Simulation summary

formula	space group	case	functional	remark	result
magnesium vanadium oxide (Mg3VO4)	P2/c, #13	ε_biax = -2.4% in the (100) plane	mTASK	-	highest spin magnetic moment among all atomic sites 2.685 Bohr magnetons
rubidium sodium hydride (RbNa2H3)	Immm, #71	-	MACE-MPA-0 (machine-learned potential)	-	V/N 18.5 Å3/atom
Hf2TaN	Cmmm	-	r²SCAN+SOC	-	density of states N(E) averaged over approximately EF ± 0.2 eV 0.389 states/eV per atom
In3AlSb3As	Cm	-	PBEsol+D3(BJ)	doubtful: it includes the strain energy of another functional's geometry	heat of formation -0.03 eV/atom
Cu-Al compound CuAl4	R-3m, #166	-	HSE06 hybrid DFT	-	V/N 15.3 Å3/atom
W-Ru-Cu compound W2Ru5Cu	Amm2, #38	-	SCAN	-	density of states N(E) averaged over approximately EF ± 0.2 eV 0.745 states/eV per atom
V-Cr-Ir-Mn compound VCrIr3Mn3	P-6m2, #187	+2% strain applied along the [11-20] axis	HISS	-	computed band gap 0.00 eV
HgZn3SeTe3	R3m, #160	-	r2SCAN meta-GGA	-	V/N 28.7 Å3/atom
Ni-Cu-Sn compound Ni2CuSn	P6_3/mmc, #194	-	HSE06 hybrid DFT	without LO-TO splitting	highest-frequency Γ mode without LO–TO splitting 249 cm⁻¹
potassium cadmium zirconium oxide (K2CdZrO4)	I-4, #82	-	DD-r²SCANH	-	computed Eg (direct) 6.337 eV
SnGeSi2O8	C2/m, #12	-	r²SCAN+rVV10	-	orientationally averaged effective hole mass (harmonic average) 1.317 m₀
ZrTeS4	P2/m, #10	-	DD-RSH-CAM	-	computed Eg (direct) 1.648 eV